DFT results

HISS gives a Si dangling bond with two C back-bonds and one N back-bond near the nitridated SiO2/4H-SiC(11-20) interface (0.7 Å deep in the 4H-SiC, measured from interface 1) (remark: one site in one model; the same calculation in HSE06 failed its lab check) a transition level above valence band of 4H-SiC (+1/0) of 1.64 eV and a transition level above valence band of 4H-SiC (0/-1) of 3.22 eV.